Simulation summary

When AlIn3Sb4 at +1.15% strain is calculated with golden rule on k·p from HSE with spin-orbit coupling, exact exchange interpolated by composition, the radiative recombination rate constant B is 1.29 10⁻¹⁰ cm³/s.